Simulation summary

r²SCAN gives the (10-1) surface of Zr6C2O3N (C2/m) (ending in Zr6C2O3N over Zr6C2O3N) a shift of the outer O atoms toward the vacuum, relative to the slab midplane of 0.01 angstrom, a shift of the outer C atoms toward the vacuum, relative to the slab midplane of 0.13 angstrom and a shift of the outer N atoms toward the vacuum, relative to the slab midplane of 0.08 angstrom.

r2SCAN+U+rVV10 predicts that titanium dibromide (P3̄m1, No. 164) has a mean atomic volume of 27.2 Å³/atom.

HSE06 gives C replacing P (C_P) in Be₂SnGeP₄ (I4̄, No. 82) an acceptor ionization energy (0/-) of 0.04 eV and a charge-state transition level (0/-) under the CBM of 1.59 eV.

r²SCAN predicts that a chemically disordered alloy of Al₄C₂.₈₇₅Si₀.₁₂₅ (R3̄m, No. 166) has a mixing enthalpy of 62.7 meV/atom, an interaction parameter of mixing Ω_mix of 3.664 eV per shared site, a crystal density of 2.93 g/cm3 and a (V − V_Vegard)/V_Vegard of 0.3 %.

DD-RSH-CAM predicts that interstitial H (Hᵢ) in InGa₃O₆ (P1̄, No. 2) has a charge-state transition level (+/0) referenced to the VBM of 5.19 eV and a donor ionization energy (+/0) of 0.03 eV.

DD-RSH-CAM gives F replacing O (F_O) in massicot (lead monoxide) (remark: further charges may be stable) a charge-state transition level (+/-) referenced to the VBM of 3.36 eV and a charge-state transition level (+/-) under the CBM of 0.02 eV.

r²SCAN predicts that the (20-1) surface of La3Ga4Al2 (C2/m) (ending in Ga over La) has a surface energy per unit area of 1.29 J/m^2.

HSE06 predicts that the O vacancy (V_O) in CaFe2O4-type strontium scandate (Wyckoff position 4c at (0.07, 0.25, 0.57)) (remark: further charges may be stable) has a charge-state transition level (2+/+) referenced to the VBM of 3.11 eV, a charge-state transition level (2+/+) under the CBM of 2.04 eV, a charge-state transition level (+/0) referenced to the VBM of 4.11 eV and a donor ionization energy (+/0) of 1.05 eV.